Calculated properties

rev-vdW-DF2 run on NiCp(NO) adsorbed on Al/Ni-terminated NiAl(110) precovered with 3.0 (Cp) per nm², cell cross-section 1.64 nm^2 finished: Bader charge on the adsorbate (net) = -1.74 e, change in work function due to adsorption = 0.10 eV, harmonic ν_max of the adsorbate = 3183 cm-1
r2SCAN ΔSCF on r2SCAN+rVV10 geometries run on pristine InP (110) facet, Cl atom (bonded to In of the surface) of reacted SiH2Cl2 (split into ClH2Si (on P) and Cl (on In)), surface coverage 0.68 nm⁻² (remark: its lab check passed, but had no case like this; other products may be lower) finished: Cl 2p3/2 BE (vs. E_vac of the adsorbate-free surface, one-point calibration to experiment) = 202.58 eV